First-principles data

an extra N atom in amorphous Ta50C25N25, mean over cells / r2SCAN (remark: not checked against measurements; a most stable site has a host atom moved to another place, and a lower one may have been missed; a cell of the glass isn't fully settled; a learned potential made the glass) / zero-point correction to the solution energy at the most stable site (from N2 gas) 0.02 eV
added argon atom in amorphous Ru$_{50}$Ta$_{50}$, mean of the per-cell values / r2SCAN (remark: not checked against measurements; a site's energy may be too low, if the glass itself settled; a most stable site has a host atom moved to another place, and a lower one may have been missed; a learned potential made the glass) / zero-point correction to the solution energy at the most stable site (from Ar gas) 0.04 eV
added nitrogen atom in amorphous Ru$_{70}$Ta$_{30}$, mean of the per-cell values / r2SCAN (remark: not checked against measurements; the glass itself settled at a site, which makes this unsure; a most stable site has a host atom moved to another place, and a lower one may have been missed; a learned potential made the glass) / zero-point correction to the solution energy at the most stable site (from N2 gas) 0.02 eV / zero-point correction to the activation energy of diffusion -0.02 eV